r²SCAN+D4 predicts that a 2D sheet of CuCl2 (-1.2% uniaxial strain in its plane, at right angles to a shortest lattice vector) has a highest spin magnetic moment among all atomic sites of 0.552 μ_B.